DFT results

ErSi deposited on Si(111) was studied in r²SCAN with HSE06 band edges (remark: 4f levels left out), where its Schottky barrier to the conduction band equals 0.434 eV and its Schottky barrier to the valence band equals 0.685 eV. As measured, ErSi on Si has a Schottky barrier for electrons of 0.28 eV (film, to inversion layer on p-type Si) and a Schottky barrier for holes of 0.84 eV (p-type substrate).